Simulation summary

BaS2 in C2/c, No. 15 (element: Ba) was studied in DFT-r2SCAN, where its lowest phonon frequency ω_min across Γ (acoustic modes excluded) and the cell-doubling q-points from r2SCAN equals 32 1/cm.

Within r2SCAN+U, Ti3V2O11 in C2, No. 5 is found to have an elastic shear modulus of 60 GPa and a modulus of elasticity of 161 GPa.

Within DFT-r2SCAN, the (011) surface of CuZn2GaS4 in P2221 is found to have a surface formation energy of 0.6 J/m^2.

Within DFT-r2SCAN, BaLa2Hf(BO3)4 in P-1, No. 2 is found to have a calculated density of 5.25 g/cc, a formation energy ΔEcp relative to the most competing phases of 56 meV atom⁻¹ and a cohesive energy of 6.97 eV/atom.